Calculated properties

crystal; space group; case; theory; remark; result
atomic H on IrSi(011), Si termination, axis convention b < a < c, precovered by 5.7 F per nm²; -; 1.57 nm² cell; optB88-vdW//rev-vdW-DF2; "the same calculation in rev-vdW-DF2 missed its lab check on clean surfaces; the surface itself rearranges; an adsorbed state may be short-lived; the layer has a lower arrangement that the search missed"; "E_form (ref. H2(g)) -0.61 eV; change in adsorption energy relative to the clean surface (positive = weaker binding) -0.32 eV"
amorphous Ga-Zn oxide (Ga:Zn = 2:1); -; "Ga atom (bonded to 4 O; 3.57 Å from the defect) at interstitial H (charge +1; as a hydroxyl; nearest metals Ga at 2.4 Å, Ga at 2.6 Å, Zn at 2.6 Å, Ga at 2.6 Å and Zn at 3.2 Å)"; HSE06 on r2SCAN geometries; "such values missed their lab check; a learned potential made the glass"; ⁷¹Ga quadrupole coupling constant (C_Q) -15.2 MHz
β-Si3N4; P63/m, #176; interstitial Fe atom (Fe(i)), neutral, 2 unpaired electrons; DFT-r2SCAN; rough, as an atom is too loosely held to be harmonic; "on-site force constant of Fe along the softest direction 1.8 eV/Å²; Fe self-force constant in the principal direction of intermediate stiffness 1.8 eV/Å²; on-site force constant of Fe along the stiffest direction 2.3 eV/Å²"
a 4-atom Mo cluster on bare monoclinic ZrO2(-111); -; unreacted with the surface; rev-vdW-DF2; the same calculation in r2SCAN+rVV10 missed its lab check; ΔE(upright or heaped − flat-lying) 0.18 eV